DFT results

- CsSrCl3 (Cmcm): HSE06 hybrid DFT calculated band gap 6.67 eV
- rhombohedral TiMnH4 (R-3m): HSE06 hybrid DFT calculated band gap 0.00 eV
- Cs2AuCl4 (Cmmm): HSE06 hybrid DFT calculated least direct gap 0.99 eV
- orthorhombic Ba6MgIrZn (Immm), no spin: r2SCAN meta-GGA volume 42.7 Å³/atom
- hexagonal LiEuSb (P6_3/mmc): r2SCAN meta-GGA bulk modulus 35 GPa
- orthorhombic RbTl4Br5 (Immm): rev-vdW-DF2 volume 37.4 Å³/atom
- orthorhombic TiVO4 (Pmc2_1): r2SCAN+U magnetic moment 0.17 μB/atom
- monoclinic NaSbO2 (C2/c): HSE06 hybrid DFT volume 16.4 Å³/atom
- cubic AgPdF3 (Pm-3m): r2SCAN meta-GGA density 6.04 g/cm³, energy above competing phases 103 meV/atom, cohesive energy 3.14 eV/atom
- monoclinic OsInGa2 (P2_1/c): r2SCAN meta-GGA formation energy -0.22 eV/atom
- trigonal LiMgAlF6 (P-31c): r2SCAN meta-GGA magnetic moment 0.00 μB/atom
- monoclinic RhNbO4 (P2_1): r2SCAN meta-GGA magnetic moment 0.00 μB/atom
- monoclinic Bi2SiO5 (C2/c): r2SCAN meta-GGA volume 15.4 Å³/atom
- orthorhombic Zn2HfSe4 (Cccm): HSE06 hybrid DFT calculated least direct gap 1.29 eV
- cubic Co13Ni10B6 (Fm-3m): r2SCAN meta-GGA volume 9.6 Å³/atom
- orthorhombic K2PdBi2 (Cmmm): r2SCAN meta-GGA formation energy -0.37 eV/atom
- tetragonal Cs2RbNpO5 (P4/mmm): r2SCAN meta-GGA volume 21.3 Å³/atom
- orthorhombic GdIrGe (Pnma): r2SCAN meta-GGA magnetic moment 0.00 μB/atom
- Ce4Ni3Pt (Pmm2): r2SCAN meta-GGA largest atomic moment 0.89 μB, magnetisation 0.28 T, size of the spin polarisation at Fermi level 57 %, lead of parallel spins over the best other order 9 meV per magnetic atom
- zinc-blende InSb (F-43m), (331) surface: r2SCAN meta-GGA surface energy 0.58 J/m2
- cubic VOs (Pm-3m): r2SCAN meta-GGA shear modulus 142 GPa, Young's modulus 367 GPa
- orthorhombic NaCdSb (Pnma): r2SCAN meta-GGA volume 26.9 Å³/atom
- orthorhombic CsRb2K2Br5 (Immm): r2SCAN+rVV10 magnetic moment 0.00 μB/atom
- tetragonal Cd4Ga3Al5S16 (I-4): r2SCANh volume 22.7 Å³/atom
- orthorhombic Mn3O4 (Cmmm): r2SCAN+U density 4.65 g/cm³, energy above competing phases 111 meV/atom [experimental value: Mn3O4 (hausmannite, I41/amd): density 4.876 g/cm³]
- cubic perovskite BaGeO3 (Pm-3m): r2SCAN meta-GGA volume 12.0 Å³/atom
- MnZr2Cl6 (P-3m1): r2SCAN+U formation energy -1.81 eV/atom
- orthorhombic CeCrB4 (Pbam): r2SCAN meta-GGA formation energy -0.59 eV/atom
- orthorhombic LiFeVO4 (Imma): r2SCAN meta-GGA volume 10.0 Å³/atom
- TlAlTe2 (P21/c): r2SCAN+rVV10 magnetic moment 0.00 μB/atom
- monoclinic TlLuMg3S5 (P2_1/m): HSE06 with spin-orbit coupling excess of the least direct gap over the band gap by HSE06 with spin-orbit coupling 0.00 eV, narrowing of HSE06's band gap by spin-orbit coupling 0.14 eV
- monoclinic ThZrO4 (C2/c), compare: mixture: DFT (PBE) band gap in PBE 4.29 eV